{"compound": "P63/mmc Cr2AlC(0001) on F-43m AlSb(111)A, fit 3", "method": "r²SCAN+rVV10", "remark": "this method failed a lab check: work of separation", "ideal work of separation (W_sep) [J m-2]": 3.14}
{"compound": "rhombohedral Fe2O3(0001) on rhombohedral Ga2O3(0001)", "method": "r²SCAN+rVV10", "ideal work of separation (W_sep) [J m-2]": 2.90, "shortest interatomic distance across the interface [angstrom]": 2.10, "interface dipole potential [eV]": -1.21}
{"compound": "antifluorite Li2O(111) on rock-salt NaH(100)", "method": "r²SCAN+rVV10", "ideal work of separation (W_sep) [J m-2]": 0.259, "shortest interatomic distance across the interface [angstrom]": 2.12, "interface dipole potential [eV]": -0.448}
{"compound": "cubic CaO(100) on cubic GaAs(110)", "method": "r²SCAN+rVV10", "ideal work of separation (W_sep) [J m-2]": 0.467, "shortest interatomic distance across the interface [angstrom]": 1.92, "interface dipole potential [eV]": -1.80}
{"compound": "hexagonal Ti2AlC(0001) on orthorhombic InGaN2(100) [wurtzite (11-20)]", "method": "r²SCAN+rVV10", "remark": "this method failed a lab check: work of separation", "ideal work of separation (W_sep) [J m-2]": 4.32}
{"compound": "fcc Al(100) on hexagonal MgTe(10-10), lattice match 3", "method": "r²SCAN+rVV10", "remark": "this method failed a lab check: work of separation", "ideal work of separation (W_sep) [J m-2]": 0.548}
{"compound": "MgCO3(10−14) (calcite structure)–Ni(001) interface", "method": "r²SCAN+rVV10", "remark": "this method failed a lab check: a work of adhesion's change between two substrates", "separation work [J m-2]": 0.730, "adhesion energy W_ad (capped at twice the metal's surface energy) [J m-2]": 0.732, "wetting angle [degrees]": 138}
{"compound": "tetragonal Mo3B2(100) on orthorhombic SrHfO3(001)", "method": "r²SCAN+rVV10", "remark": "this method failed a lab check: work of separation", "ideal work of separation (W_sep) [J m-2]": 1.85}